| formula | theory | remark | dissociation energy D_0 [eV] |
|---|---|---|---|
| gas-phase dissociation AlMe(NMe3)⁺ → AlMe + NMe3⁺ | ωB97M-V//ωB97X-D3(BJ) | not checked against measurements | 2.23 |